First-principles data

At the HISS level, a film, in (100) orientation, of Zr$_2$Ge (about 10 Å thick, with Sc for the outermost Zr) shows an electronic density of states near the Fermi level (within about 0.2 eV) of 0.770 states/eV per atom.
According to r2SCAN, a neutral $\mathrm{v_{Cs}}$ center (next to 1 P) in ordered CsSrP$_{0.5}$As$_{0.5}$ (P4mm, tetragonal) (24-atom cell) has a total magnetic moment per cell of 0.924 Bohr magnetons and a highest spin moment of any atom of 0.123 Bohr magnetons.
At the r2SCAN level, a $\mathrm{As_{Sn}}$ center in HfPd$_9$Sn$_2$ (P4/mmm, tetragonal) (1 in 4) shows an a of 3.984 Å, a c-axis lattice parameter of 11.96 Å, an average nearest-neighbor distance at the 12-coordinate dopant site of 2.820 Å and a relative variation of the volume per atom of -0.783 %.
At the HSE06 level, a film, in (100) orientation, of YInGaN$_3$ (about 11 Å thick (on the ordered crystal's own axes)) shows an ionization potential of 6.36 eV.
According to PET-OMat-S (machine-learned potential), a neutral $\mathrm{v_{Si}}$ center in YbPd$_2$Si$_2$ (I4/mmm, tetragonal) (25-atom cell, from the pure elements) has a defect formation enthalpy ΔH$_f$ of 1.98 eV.
According to HSE06, La$_3$Al$_4$GaSnO$_{14}$ (C2, monoclinic) has a volume per atom of 12.8 Å³/atom.
According to HSE06, a neutral $\mathrm{v_{Te}}$ center (next to 1 Cd, 2 Mg and 1 Zn) in ordered Mg$_{0.5}$Cd$_{0.25}$Zn$_{0.25}$Te (Amm2, orthorhombic) (48-atom cell) has an average outward breathing displacement of the defect's nearest neighbours of -0.246 Å and a largest displacement of a host atom of 1.098 Å.
At the MS-B86bl level, P substituting for Se (next to 3 Cd and 1 Hg) in Cd3HgSe2Te2 (Pm) (1 in 8) shows a computed E$_{LUMO}$ − E$_{HOMO}$ of 0.000 eV.